CaMgH4 (space group P21/m), (100) surface, 11.5 Å film; DFT (PBE); surface energy σ 0.70 J/m²
TaNbAl6 (space group C2/m, No. 12), (010) slab, 9.6 Å thick; PET-OMat-S (machine-learned potential); surface energy σ 1.92 J/m²
K2S (space group Fm-3m), (111) surface, 17.2 Å film; DFT (PBE); surface energy σ 0.17 J/m²
Ti2MoAl (space group Fm-3m, No. 225), (110) slab, 8.9 Å thick; PET-OMAD-S (machine-learned potential); surface energy σ 2.10 J/m²
CaGa3Si (space group I4mm, No. 107), (100) slab, 6.8 Å thick; PET-OMat-S (machine-learned potential); surface energy σ 0.47 J/m²
vacancy-ordered double perovskite Rb2TeCl6, (111) slab, 12.2 Å thick; DFT-LDA (remark: doubtful: it includes the strain energy of another functional's geometry); surface energy σ 0.14 J/m²
Cu2InAlO4 (space group P-3m1, No. 164), (11-20) slab, 4.7 Å thick; MACE-MPA-0 (machine-learned potential); surface energy σ 0.89 J/m²
AcN (space group P63mc, No. 186), (10-10) slab, 7.3 Å thick; DFT (r2SCAN); surface energy σ 0.76 J/m²
SnPtS4 (space group Imma, No. 74), (110) slab, 5.1 Å thick; DFT-LDA (remark: doubtful: it includes the strain energy of another functional's geometry); surface energy σ 0.69 J/m²
ZrTiO4 (space group Pmma, No. 51), (100) slab, 9.7 Å thick; PW91 (remark: doubtful: it includes the strain energy of another functional's geometry); surface energy σ 0.72 J/m²
ScInN2 (space group P4/mmm, No. 123), (110) slab, 9.1 Å thick; revPBE (remark: doubtful: it includes the strain energy of another functional's geometry); surface energy σ 0.71 J/m²
orthorhombic InS, (010) slab, 21.4 Å thick; MACE-MPA-0+D3(BJ) (machine-learned potential); surface energy σ 0.85 J/m²
Heusler MnCo2Si (space group Fm-3m), (110) surface, 3.9 Å film; DFT (PBEsol); surface energy σ 2.48 J/m²
beta-GaAlO3, (001) slab, 16.8 Å thick; MACE-MPA-0 (machine-learned potential); surface energy σ 1.87 J/m²
theta-Al2O3, (001) slab, 11.0 Å thick; MACE-MPA-0+D3(BJ) (machine-learned potential); surface energy σ 1.74 J/m²; vs experiment: Al2O3 (phase not stated): mean surface energy 0.905 J/m² (face)
LaLuCO (space group R3m, No. 160), (11-20) slab, 3.6 Å thick; revPBE+D3(BJ) (remark: doubtful: it includes the strain energy of another functional's geometry); surface energy σ 1.47 J/m²
MgHg4Te5 (space group I-4m2, No. 119), (100) slab, 9.2 Å thick; DFT (PBE) (remark: doubtful: it includes the strain energy of another functional's geometry); surface energy σ 0.18 J/m²
TaSi3C2Ge2 (space group P3m1, No. 156), (11-20) slab, 8.4 Å thick; DFT (PBEsol); surface energy σ 0.76 J/m²
PdNiGe2 (space group Pmn21, No. 31), (100) slab, 3.6 Å thick; DFT (PBE); surface energy σ 0.99 J/m²
α-cristobalite-like CO2 (space group P41212, No. 92), (100) slab, 4.1 Å thick; PET-OMat-S (machine-learned potential); surface energy σ -0.96 J/m²
Cd2SSe (space group P3m1), (11-20) surface, 8.4 Å film; optB86b-vdW (remark: doubtful: it includes the strain energy of another functional's geometry); surface energy σ 0.42 J/m²
monoclinic CoGe, (100) slab, 17.1 Å thick; SevenNet-l3i5 (machine-learned potential); surface energy σ 1.60 J/m²
SrGa2H2 (space group P-3m1, No. 164), (11-20) slab, 8.9 Å thick; SevenNet-0 (machine-learned potential); surface energy σ 0.53 J/m²
In2GaP2Sb (space group P3m1), (11-20) surface, 8.5 Å film; DFT (PBE); surface energy σ 0.33 J/m²